First-principles data

HSE06 hybrid DFT run on O1 Zn1, defect pair of nitrogen incorporated on the oxygen sublattice and sodium incorporated on the zinc sublattice finished: magnetic moment (q = +2) = 2 Bohr magnetons, magnetic moment (q = -1) = 1 Bohr magnetons
r2SCAN with HSE06 band edges run on Ba2 La1 O6 Ta1 (C2/m, no. 12), tantalum vacancy (remark: further charges may be stable) finished: (3+/2+) thermodynamic transition level above the valence band edge = 0.81 eV, (3+/2+) thermodynamic transition level below the conduction band edge = 4.29 eV, (2+/1−) thermodynamic transition level above the valence band edge = 1.90 eV, (2+/1−) thermodynamic transition level below the conduction band edge = 3.20 eV, (1−/3−) thermodynamic transition level above the valence band edge = 2.06 eV, (1−/3−) thermodynamic transition level below the conduction band edge = 3.03 eV
r2SCAN+rVV10 with HSE06 band edges run on Bi1 Cu1 S2 (Pnma, no. 62), bismuth self-interstitial, in the growth that favours it most (remark: further charges may be stable) finished: formation energy (E_F = E_g/2) = 1.88 eV
r2SCAN+rVV10 run on Ac1 H2 N1 O5 (P21, no. 4) finished: layer exfoliation energy = 60.5 meV/Å², E_exf per atom = 89 meV/atom, interlayer binding energy without relaxation of the isolated layer = 81.0 meV/Å²
r2SCAN+rVV10 run on Ba3 P2 (001) surface (I-42d, no. 122), terminated by 2 Ba, with 2 P beneath, from the bulk band edges finished: ionization potential = 2.8 eV
r2SCAN meta-GGA run on Al0.5Rh1.5O3 (R-3c), random alloy finished: volume = 10 Å^3/atom
r2SCAN+rVV10 with HSE06 band edges run on MgGeTe2 (R-3m), Li on Mg's site, in the growth that favours it most (remark: Its formation energy is below zero at every Fermi level, so either the crystal takes up this defect in bulk, or a competing phase that would limit it isn't listed) finished: formation energy (E_F = E_g/2) = -0.52 eV
r2SCAN meta-GGA run on Ca2 Cr1 Mg1 N4 (010) surface (Pmn21, no. 31), Ca2N2-terminated, with MgCr beneath finished: outward relaxation of surface N atoms relative to the slab center = -0.06 Å, outward relaxation of surface Ca atoms relative to the slab center = -0.11 Å